orthorhombic Pb2Cs4Cl4IBr3 [Amm2, #38] | PET-MAD-S 1.6 (machine-learned potential) | volume per atom 42.2 A^3/atom
ZrPd2Cu, (100) film, about 8 Å thick ({110} on the underlying tetragonal axes) | DFT-HSE06 | density of electronic states g(E) within roughly 0.2 eV on either side of the Fermi level 0.694 states/eV per atom
MnRhNiGa [F-43m] | r2SCAN+rVV10 | density of electronic states g(E) within roughly 0.2 eV on either side of the Fermi level 0.278 states/eV per atom | mean Fermi velocity ⟨vF⟩ 6.854 10⁵ m/s | spin polarization near EF 34.73 % | largest single-site spin moment (m_max) 3.854 μB
(11-20) hexagonal Au-In-Bi compound AuInBi surface [P63mc, #186], 6.7 Å slab | DFT-PBEsol | surface energy σ 0.58 J/m2